Calculations on Ag7Cu (space group R-3m) (biaxial ε_∥ = -1%, (0001) plane) with PET-OMat-S (machine-learned potential) yield an energy relative to the unstrained cell of 1.596 meV/atom and a mean in-plane stress, positive in tension of -1.538 GPa.